DFT results

According to r²SCAN+D3(BJ)-ATM, CsIrS2 (space group R3m) (remark: doubtful: it includes the strain energy of another functional's geometry) has a formation energy from the elements of -0.89 eV atom⁻¹.